Simulation summary

optB86b-vdW on r²SCAN geometries gives Fe diffusing by the vacancy mechanism in Re in P6_3/mmc, #194 (on the Re sublattice, in a pair with one Re vacancy) a magnetic moment of the iron atom in the minimum-energy configuration of 0.8 μ_B.